According to hybrid DFT (HSE06), a threefold-coordinated Si atom with one dangling bond and three Si neighbours, near the interface between HfO₂ and Si(001) (0.6 Å into the Si from interface 1, the upper (001) face of Si against HfO2, total charge +1, reaction: Si-H → bare Si + H in a nearby bond) (remark: one path at one site in one model; this method missed its lab check) has an energy of the transition state relative to the neutral passivated site alone and a hole at the valence-band edge of Si of 2.16 eV and a final-state energy relative to the neutral passivated site and a hole at the Si valence-band maximum of 1.19 eV.